| crystal | symmetry | system | method | remark | result |
|---|---|---|---|---|---|
| RuB$_{2}$ (ruthenium diboride) | Pmmn, #59 | +1% [001] uniaxial strain | MACE-MPA-0 (machine-learned potential) | without LO-TO splitting | top zone-centre optical mode 699 cm-1 |
| Ga5AlN5P | P3m1 | - | r²SCAN | - | average DOS within approximately ±0.4 eV of the Fermi level 0.040 states/eV per atom |